{"compound": "Si", "system": "Pt_Si–B_Si complex, charge 0, spin 1/2, about C3v symmetry, nucleus: Si with 3 Si at 2.37 to 2.39 Å and 1 Pt at 2.38 Å, 3.9 Å from the atom with the most spin, mean of 3 alike", "method": "r²SCAN on HSE06 geometries", "Voronoi atomic spin population ρ [electrons]": 0.036}
{"compound": "α-quartz SiO2", "space_group": "No. 154", "system": "P_Si–Ge_Si complex, charge 0, spin 1/2, about C1 symmetry, nucleus: O with 1 Si at 1.61 Å and 1 Ge at 1.83 Å, 1.83 Å from the atom with the most spin", "method": "r²SCAN on HSE06 geometries", "remark": "this charge is never the stable one", "Voronoi atomic spin population ρ [electrons]": 0.181}
{"compound": "β-Si3N4", "system": "Cr_Si, charge 0, spin 1, about Cs symmetry, nucleus: Si with 4 N at 1.71 to 1.74 Å, 2.94 Å from the atom with the most spin, mean of 4 alike", "method": "hybrid DFT (HSE06)", "Voronoi atomic spin population ρ [electrons]": 0.007, "s-orbital spin population in the atom's PAW sphere [electrons]": 0.002, "N_p↑ − N_p↓ in the atom's PAW sphere [electrons]": 0.004, "N_d↑ − N_d↓ in the atom's PAW sphere [electrons]": 0.002}
{"compound": "4H-SiC", "space_group": "P63mc", "system": "P on Si's site next to a vacancy of Si, 4H polytype, charge 0, spin 3/2, on the hexagonal site of Si and the quasi-cubic site of Si, about Cs symmetry, nucleus: Si with 4 C at 1.84 to 1.90 Å, 3.71 Å from the atom with the most spin, mean of 2 alike", "method": "hybrid DFT (HSE06)", "Voronoi atomic spin population ρ [electrons]": 0.010, "s-orbital spin population in the atom's PAW sphere [electrons]": -0.003, "N_p↑ − N_p↓ in the atom's PAW sphere [electrons]": -0.006, "N_d↑ − N_d↓ in the atom's PAW sphere [electrons]": 0.011}